Calculated properties

## O/Si$_{0.5}$Ge$_{0.5}$(100)-p(2×2) (buckled dimers) at 19.6 O nm⁻², from the clean surface, 1.23 nm² surface cell
rev-vdW-DF2//r2SCAN+rVV10 results
remark: a rebuilt layer, which a real surface needn't reach; one random arrangement of the alloy; r2SCAN+rVV10 missed its lab check on level shifts
change in vacuum level on surface modification, aligned to the potential in the slab interior: -0.04 eV

## Si$_{22}$C$_{22}$O$_{33}$H$_{66}$ model of organosilicate glass (SiCOH) with a methyl-to-silicon ratio of 1, one Cl2 molecule, at the bottleneck of one simulation cell, centered 1.19 Å from the nearest atom of the unperturbed glass, shortest guest–host contact Cl···H 2.64 Å
rev-vdW-DF2 on r2SCAN+rVV10 geometries results
remark: not checked against measurements; the glass is a bond-switching model; for the intact gas, which may also react with the glass; what the saddle joins is unconfirmed; the barrier is only a lower bound for its path; one of the path's saddles is unconfirmed, so the barrier may be too low; a lower path may be missing
percolation barrier for permeation through the glass, measured from the free gas: 0.48 eV
migration barrier from the lowest-energy site to the highest saddle point on the most favorable path through the glass: 0.87 eV

## argutite (germania), Zn dopant on a Ge site (Zn$_{\mathrm{Ge}}$), charge 0, spin 1, about Cs symmetry, nucleus: O with 2 Ge at 1.95 to 1.97 Å and 1 Zn at 2.09 Å, with the most spin
HSE06 hybrid DFT results
isotropic ¹⁷O hyperfine constant A$_{iso}$: -28.4 MHz
¹⁷O anisotropic hfi parameter (A∥ − a)/2: -62.1 MHz
¹⁷O quadrupolar coupling constant C$_{Q}$: -11.9 MHz
η$_{EFG}$: 0.52
net unpaired spin inside the atomic Voronoi polyhedron: 0.853 electrons
l = 0 projected spin population in the atom's PAW sphere: 0.013 electrons

## a-In–Ga–Zn–O with cation ratio In:Ga:Zn = 2:1:3, Ga atom (bonded to 4 O; 2.88 Å from the defect) at an O vacancy with one H 2.6 Å away (charge -1; as H on metal; the missing O was bonded to 3 In and 1 Zn; the metals nearest to the vacant site are In at 1.8 Å, Zn at 2.3 Å, In at 2.3 Å, In at 2.6 Å and Zn at 2.8 Å)
r2SCAN meta-GGA results
remark: such values missed their lab check; a learned potential made the glass; it may ionize in a larger cell; metals trap two of the electrons, and in HSE06 such forms are almost never as stable as charge +1
C_Q(⁷¹Ga): -10.1 MHz
quadrupolar asymmetry: 0.88

## wurtzite-structure ZnS with 33.3% of its cation sites occupied by Ca, fully relaxed Zn$_{32}$Ca$_{16}$S$_{48}$ supercell, one special quasi-random structure
DFT-LDA results
remark: not checked against measurements
static relative permittivity ε$_{r}$ normal to c at constant strain: 10.26
static dielectric tensor component ε$_{33}$ at fixed strain: 11.48
high-frequency relative permittivity ε$_{∞}$ perpendicular to c: 5.70
optical dielectric constant along the c-axis: 5.81

## Ge (germanium), C substitutional next to a S substitutional (C$_{\mathrm{Ge}}$–S$_{\mathrm{Ge}}$), net spin moment: 1 μB for charge +1, 0 μB for charge 0
DD-r2SCAN results
remark: such values missed their lab check
FWHM at 0 K of the luminescence from electron capture by a centre of charge +1: 0.11 eV
luminescence band width at 0 K for capture of a hole by the defect with charge 0: 0.10 eV

## clean RuAl(110) surface, ordered monolayer of the alkyne C6H10 (R-C≡CH → RCC* + ½ H2, R = butyl), molecular coverage 3.19 nm⁻², 2 per periodic cell
rev-vdW-DF2 results
remark: this kind of calculation missed its lab check; r2SCAN+rVV10's magnetism here may be an artefact
monolayer thickness d between the uppermost atoms of the uncoated substrate and of the molecules, neglecting H: 4.3 Å

## an extra Cl atom in amorphous Ti42Si8N50, in one cell, at the most stable site, with nearby atoms Ti 2.45, Ti 2.50, Ti 2.56, Ti 2.60, N 2.78, Si 2.81 Å away, without zero-point energy
RPBE on rescaled r2SCAN geometries results
remark: not checked against measurements; a most stable site has a host atom moved to another place, and a lower one may have been missed; a learned potential made the glass
solution energy E$_{sol}$ at the lowest-energy site (per atom, referenced to Cl$_{2}$ gas): -1.09 eV

## Ti2 supported on H-capped Si(111), with a single H atom per top-layer Si atom, lowest energy found, reactions with the surface allowed
r2SCAN+rVV10 results
remark: this method missed its lab check; it reacts with the surface, and a lower structure may well be missing
energy gain per atom on clustering of isolated adatoms (positive if clustering is favorable): 0.56 eV

## a Ga vacancy near the interface of HfO2 on GaN(0001), 1.6 Å into the GaN from interface 2, the N face, (000-1), of GaN against HfO2, at a site bonded to 4 N, Fermi level at the VBM of GaN, against α-Ga
HISS results
remark: one site in one model; includes a wider rearrangement of the stack; not converged with the cell's size; a hybrid's energy for a metal is a doubtful reference; not checked against measurements
formation energy of the -3 charge state: 12.08 eV

## Mo(110), with half a layer of O in threefold hollows (2×1), one impact of a neutral 25 eV Xe atom, incident along the normal, on a line that passes 0.97 Å from Mo 0.1 Å below the top and 1.70 Å from Mo at the top, slab at 0 K, depths below the host's highest atom, negative above it
r2SCAN molecular dynamics results
remark: one trajectory, not a mean
potential energy gained by the system at time 454.1 fs: 7.86 eV
potential energy gained by the system at time 580.1 fs: 5.83 eV

## GaP (gallium phosphide), Ti dopant on a Ga site (Ti$_{\mathrm{Ga}}$), net spin moment: 0 μB for charge +1, 1 μB for charge 0
DD-r2SCAN + one-dimensional multiphonon theory with HSE06 coupling results
remark: other routes probably dominate; depends on where the coupling is taken; such values missed their lab check badly, and real capture can be far faster
direct multiphonon hole capture cross-section at 300 K, charge state 0: 1.6e-23 cm²

## atomic N on the Si-terminated hexagonal MoSi2(10-11) surface, weakest-bound N at 5.6 atoms/nm² (4/cell), most stable site, others still adsorbed
rev-vdW-DF2 results
remark: the layer reconstructs the surface, and other reconstructions may be lower; metastable, as a structure with another adatom moved lies lower
height of N relative to the top atomic plane of the clean surface: -0.03 Å
closest nitrogen–silicon contact distance: 1.85 Å
closest nitrogen–molybdenum contact distance: 2.29 Å
shortest distance from this nitrogen atom to another nitrogen atom of the layer: 2.72 Å
q$_{Bader}$(N): -2.01 e

## an extra He atom in amorphous WN, mean over cells, at the highest saddle of the easiest endless path
r2SCAN meta-GGA results
remark: a learned potential made the glass
He–host nearest-neighbor distance: 1.88 Å
He coordination number: 4.7

## single hafnium atom on the (110) face of rhodium
transition-state theory on PBEsol results
remark: the same calculation in r2SCAN+rVV10 missed its lab check on barriers; the adatom is metastable, as it's lower once it enters or rearranges the surface; the prefactor is assumed, and may be tenfold off
exchange rate per path with a surface atom at 25 °C: 9100 s⁻¹
exchange rate per path with a surface atom at 100 °C: 390000 s⁻¹
exchange rate per path with a surface atom at 250 °C: 2.8e+07 s⁻¹
exchange rate per path with a surface atom at 400 °C: 3e+08 s⁻¹

## amorphous Ga-Zn oxide (Ga:Zn = 1:1), O atom (bonded to 2 Ga and 1 Zn; 3.10 Å from the defect) at interstitial H (charge +1; as a hydroxyl; nearest metals Ga at 2.3 Å, Ga at 2.3 Å, Zn at 2.4 Å, Ga at 2.7 Å and Zn at 3.0 Å)
LAK on r2SCAN geometries results
remark: such values missed their lab check; a learned potential made the glass; includes a lasting rearrangement of the glass; the sign means little, as η is near 1
C_Q(¹⁷O): 4.26 MHz

## amorphous SiOCN with 11% H (modelled as Si40O40N18C10H14), reaction Si-N + CH3OH → Si-OCH3 + H-N of one molecule with one Si-N bond, at one 1.74 Å bond picked as typical, with the attacked Si bonded to 2 O and 2 N, and the leaving N to 3 Si at angles of 107° and 124° to the bond
r2SCAN+rVV10 results
remark: not checked against measurements; the glass is a bond-switching model
energy of the molecular precursor state relative to the gas-phase molecule plus the empty glass: -0.78 eV

## (101) face of α-cristobalite (SiO$_{2}$) bearing 4.9 single silanols (≡Si–OH) per square nanometre, reaction Si-O-H* + SiMe3(NMe2) → Si-O-SiMe3* + HNMe2 (next cycle's ligand exchange; following O-H* + SiCl4 → O-SiCl3* + HCl and then O-SiCl3* + H2O → O-SiCl2(OH)* + HCl and then O-SiCl2(OH)* + H2O → O-SiCl(OH)2* + HCl and then O-SiCl(OH)2* + H2O → O-Si(OH)3* + HCl; the grafted Si is bonded to one O of the surface), 1.63 nm² supercell
r2SCAN+rVV10 results
product bond length r(Si–O) for the newly formed bond: 1.66 Å

## Ge dangling bond bonded to two Si atoms and one Ge atom near the interface between SiO$_{2}$ and fully relaxed Si$_{0.5}$Ge$_{0.5}$(001), 0.5 Å into the Si0.5Ge0.5 from interface 2, total charge 0, reaction: Ge-H + H′2 → Ge-H′ + HH′
r2SCAN meta-GGA results
remark: one path at one site in one model; the same calculation in HSE06 missed its lab check
energy barrier from the initial state to the transition state: 2.17 eV
back-reaction barrier, E$_{b}$,rev: 2.17 eV
E$_{FS}$ − E$_{IS}$: 0.00 eV

## N-decorated O vacancy near the interface of amorphous Al$_{2}$O$_{3}$ on amorphous InGaZnO$_{4}$, depth in a-Al$_{2}$O$_{3}$ = 1.4 Å, relative to interface 2
HSE06 hybrid DFT results
remark: one site in one model; a nearby site is lower; a lower state of another sort isn't counted; a lower structure may be missing; the passivant doesn't stay bonded at the defect; includes a wider rearrangement of the stack; an unsure charge correction; not checked against measurements
passivation reaction energy at the midgap Fermi level of amorphous InGaZnO$_{4}$, chemical potential set by N$_{2}$ molecules (negative if exothermic): 1.65 eV
E$_{reaction}$ (passivation by NH$_{3}$, −3/2 H$_{2}$) at E$_{F}$ = E$_{midgap}$ of a-InGaZnO$_{4}$, negative for exothermic: 2.76 eV

## gaseous SiMeBr, name: bromo(methyl)silicon
binary-encounter-Bethe (BEB) theory on G0W0 levels//ωB97X-D3(BJ) results
remark: not checked against measurements
Maxwellian EII rate coefficient at kT_e = 2 eV: 5e-16 m³/s
Maxwellian EII rate coefficient at kT_e = 3 eV: 3.6e-15 m³/s
Maxwellian EII rate coefficient at kT_e = 5 eV: 2.1e-14 m³/s
Maxwellian EII rate coefficient at kT_e = 10 eV: 9.5e-14 m³/s

## β-Si3N4 (P63/m), Al on Si's site next to B on Si's site, charge -1, spin 1/2, about Cs symmetry, nucleus: N with 1 B at 1.63 Å, 1 Si at 1.78 Å and 1 Al at 1.90 Å, with the most spin
PBEsol on HSE06 geometries results
¹⁴N isotropic hyperfine coupling constant: 18.0 MHz
axial part b of the ¹⁴N hyperfine interaction (A∥ = a$_{iso}$ + 2b): 29.6 MHz
¹⁴N nuclear quadrupole coupling constant: 2.92 MHz
net unpaired spin inside the atomic Voronoi polyhedron: 0.608 electrons

## NiAl (nickel monoaluminide) (Pm$\bar{3}$m, cubic), random substitution of aluminum by tin, c = 25.0/100 per lattice site, or 50% relative to Al sites only, static ions, directional average
r2SCAN + Kubo-Greenwood on PBEsol geometries results
remark: the lattice partly rebuilt itself on relaxing; a cell changed shape, which a film might not allow
residual resistivity ρ$_{0}$: 37.4 micro-ohm cm
specific residual resistivity of the defects ρ$_{0}$/c: 1.5 μΩ cm per % of sites

## reaction Ti(N(CH3)2)2Cl2* → Ti(N(CH3)2)2Cl* + Cl* on Si/Ti-terminated Ti5Si3(0001)
rev-vdW-DF2 results
remark: this method puts whole depositions too far uphill; the program warned about an electronic state
ΔE$_{r}$ (each adsorbed species calculated separately): -1.39 eV

## the gas-phase dissociation LaH(NMe2)2 → La(NMe2)2 + H
r2SCAN-D4//ωB97X-D3(BJ) results
remark: not checked against measurements
BDE at 0 K: 2.81 eV

## inverse spinel zinc orthostannate (P4$_{1}$22, tetragonal), As dopant on an O site (As$_{\mathrm{O}}$), Wyckoff site 8d, coordinated by 3 Zn and 1 Sn at an average distance of 2.04 Å
r2SCAN with HSE06 band edges results
remark: a charge may not be stable; the host's gap may be too narrow; this method missed its lab check
transition level ε(+2/+1) measured from the VBM: 2.05 eV
transition level ε(+2/+1) measured down from the CBM: 1.22 eV

## bare Ru(0001), band of the symmetric Ru-N stretch of N bonded to two C and two Ru (mixed with the motion of the slab's own bonds; one mode per cell) at the reacting site before the step SiMe3* → SiMe2* + Me* (earlier: SiMe3(NMe2) dissociates at its bond to NMe2), 1.0 nm² cell
DFT (PBEsol) results
mean length of the bonds involved in the stretch: 2.130 Å

## HfZrO$_{4}$ (HZO) (Pc, monoclinic), Ta dopant on a Hf site next to the Hf vacancy (Ta$_{\mathrm{Hf}}$–V$_{\mathrm{Hf}}$), defect with net charge -1 in the polar orthorhombic polymorph, (001) planes occupied alternately by hafnium and zirconium
r2SCAN meta-GGA results
average Bader charge of 2 O atoms 1.4 Å from the defect center: -1.24 e
net atomic charge from Bader analysis for one O atom 2.5 Å from the center of the defect: -0.77 e
net atomic charge from Bader analysis for one O atom 2.7 Å from the center of the defect: -1.31 e
net atomic charge from Bader analysis for one O atom 2.9 Å from the center of the defect: -1.32 e
O QTAIM charge (single atom, 3.0 Å from the defect centre, lower-valued of 2 site types there): -1.28 e
Bader charge of one O atom 3.0 Å from the defect center (higher value of the 2 types at that distance): -0.63 e

## B20 CoSi(001) / Ti-terminated rock-salt TiN(111), 7 atomic planes thick / B20 CoSi(001), bottom-to-top order, 5:12:5 commensurate interface supercell (surface cells per layer), max. strain 2.4%, layer-to-layer twist of close-packed rows 7°, then 7°
DFT (PBEsol) results
remark: the same calculation in r2SCAN missed its lab check; an idealized interface
W$_{adh}$ (lower CoSi/TiN interface): 4.22 J m-2

## O interstitial near the amorphous Al$_{2}$O$_{3}$/bixbyite In$_{2}$O$_{3}$(001) interface, 0.0 Å into the amorphous Al2O3 from interface 2, bonded to 1 Al + 1 In + 1 O at charge +2, bonded to 4 In at charge -2
HISS results
remark: one site in one model; one charge is only metastable; the defect moves or rebonds away from this site; its depth differs with its charge; the same calculation in HSE06 missed its lab check
E(0/-1) − E$_{V}$ in bixbyite In$_{2}$O$_{3}$: 3.71 eV

## 4H-SiC (P63mc), C on Si's site next to Si on C's site, in its lowest form at each charge
HSE06 hybrid DFT results
remark: not checked against measurements
formation enthalpy change ΔH$_{f}$ of the defect (q = +1, E$_{F}$ = E$_{VBM}$) at -1.5% hydrostatic volumetric strain: 75 meV
formation enthalpy change ΔH$_{f}$ of the defect (q = +1, E$_{F}$ = E$_{VBM}$) at +1.5% hydrostatic volumetric strain: -75 meV
ΔE$_{form}$ (-2% biaxial strain, (001) plane, q = +1, E$_{F}$ at VBM): 157 meV
ΔE$_{form}$ (+2% biaxial strain, (001) plane, q = +1, E$_{F}$ at VBM): -25 meV
formation energy at -1% strain under [100] uniaxial stress relative to the unstrained crystal, charge state +1, energetically most favourable orientation, Fermi level at the valence band maximum: 10 meV
formation energy at +1% strain under [100] uniaxial stress relative to the unstrained crystal, charge state +1, energetically most favourable orientation, Fermi level at the valence band maximum: -26 meV

## amorphous In-Ga-Zn oxide (In:Ga:Zn = 1:1:2), O atom (neighbours Ga at 1.98 Å (which has 4 O), In at 2.06 Å (6 O), In at 2.09 Å (5 O); 2.55 Å from the defect) at interstitial H (charge -1; as H on metal; nearest metals Zn at 1.6 Å, Ga at 1.7 Å, Ga at 3.5 Å, In at 3.5 Å and In at 3.6 Å)
LAK on r2SCAN geometries results
remark: such values missed their lab check; a learned potential made the glass; usually not the lowest form at this charge
C_Q(¹⁷O): 4.52 MHz
quadrupolar asymmetry: 0.22